Within MACE-MPA-0 (machine-learned potential), CdHgSSe (P3m1) (+0.8% uniaxial strain along [0001]) (remark: without LO-TO splitting) is found to have a highest Γ-point phonon frequency of 234 cm⁻¹. Within PBEsol, ordered Ge0.5Si0.5O2 (Cmmm) (-1% (001) biaxial strain) is found to have an a of 6.023 Å, a lattice constant b of 6.079 Å, a unit cell dimension c of 2.812 Å, a density of 5.313 g/cc, an average nearest-neighbor distance of 1.806 Å and a shortest center-to-vertex distance in the O coordination polyhedron of 1.784 Å.